{"formula": "CrMo2V", "sg": "P4/nmm", "xc": "r²SCAN", "volume [Å³/atom]": 14.5}
{"formula": "ZnCuSrF7", "sg": "P21", "xc": "r²SCAN", "volume [Å³/atom]": 12.2}
{"formula": "InY3BaSi2", "sg": "I4mm", "xc": "r²SCAN", "volume [Å³/atom]": 30.7}
{"formula": "SnSc2O5", "sg": "C2/c", "case": "ISPIN = 1", "xc": "r2SCAN+rVV10", "volume [Å³/atom]": 12.1}